First-principles data

[PBEsol] distrontium nitride (space group R-3m): average volume per atom = 28.6 Å³ per atom
[PET-MAD-S 1.6 (machine-learned potential)] Ga3AlP4 (space group P-43m): average volume per atom = 20.3 Å³ per atom